DFT results

formula	symmetry	method	result	measured
cubic LiHfIrSn	F-43m, #216	PBEsol	E_form -0.76 eV atom⁻¹	-
monoclinic HfSe3	P21/m, #11	BEEF-vdW	theoretical bandgap 0.49 eV	optical gap = 1.02 eV (ZrSe3 type, diffuse reflectance spectroscopy)
tetragonal Ba2Ca2SbTe2Cl	I4/mmm, #139	PBEsol	C33 55.25 GPa; C44 11.47 GPa; largest normal-mode wavenumber at the simulation cell's Brillouin-zone center 152.3 cm^-1; polycrystalline Poisson's ratio ν (Hill average) 0.249; polycrystalline longitudinal elastic wave velocity v_l 3.516 km s⁻¹; polycrystalline transverse sound velocity 2.031 km s⁻¹	-
tetragonal Sc2AgAl	P4/mmm, #123	PBEsol	density of electronic states g(E) within roughly 0.2 eV on either side of the Fermi level 0.689 states/eV per atom; average Fermi velocity 3.102 10⁵ m/s; modulus of rigidity (Hill average) 37.69 GPa; VRH-averaged elastic modulus E 98.59 GPa; C11 110.5 GPa; C12 62.19 GPa	-